Simulation summary

At the r2SCAN meta-GGA level, NaLiHfO3 (sodium lithium hafnium oxide) [C2/c, No. 15] shows a cohesive energy with spin-orbit coupling of 5.77 eV/atom. According to r2SCAN+rVV10, C26H26Cl4P2W [P-1, No. 2] has a cohesive energy with spin-orbit coupling of 4.90 eV/atom. At the r2SCAN+rVV10 level, magnesium tungsten oxide (MgWO4) [C2/c, No. 15] shows a cohesive energy with spin-orbit coupling of 6.15 eV/atom. According to r2SCAN meta-GGA, KCrHfS4 (potassium chromium hafnium sulfide) [P2/m, No. 10] has a cohesive energy with spin-orbit coupling of 4.71 eV/atom.